DFT results

Task: estimate the r²SCAN+rVV10//rev-vdW-DF2 result for the reaction Ru(cymene)* → Ru(cyclo[C(CH(CH3)2)CHCHC(CH2)CHCH])* + H* on Ru(0001) (cymene: p-cymene) (remark: the same calculation in rev-vdW-DF2 missed its lab check).
Answer: barrier height from the adsorbed reactant to the transition state 0.86 eV

Q: What does rev-vdW-DF2 give for SiH₂Cl(a) → SiH₂(a) + Cl(a) on the Si-terminated (111) face of TiSi₂, Strukturbericht C54 (remark: this method missed its lab check)?
A: The barrier height from the adsorbed reactant to the transition state is 0.13 eV.

Q: What does r²SCAN+rVV10//rev-vdW-DF2 give for dissociation of adsorbed TaF₂ into TaF* and F* on Al-terminated Al₃Ta(110) (remark: the same calculation in rev-vdW-DF2 missed its lab check; DFT didn't follow the whole path)?
A: The barrier height from the adsorbed reactant to the transition state is 0.79 eV.

Task: estimate the optB88-vdW//rev-vdW-DF2 result for the reaction CH3C* → CH3* + C* on Al-terminated γ-TiAl(110) (remark: the same calculation in rev-vdW-DF2 missed its lab check).
Answer: barrier height from the adsorbed reactant to the transition state 1.30 eV